Within r2SCAN meta-GGA, Ba2LaAu(110) surface in P4mm (11.1 Å thin film) is found to have a WF of 2.33 eV. Within r2SCAN+D3(BJ), Zn substituting for Cu in Cu2PtC6N8H6 in P-3m1 (1 in 6) is found to have a theoretical largest energy gap near the Fermi level of 1.653 eV.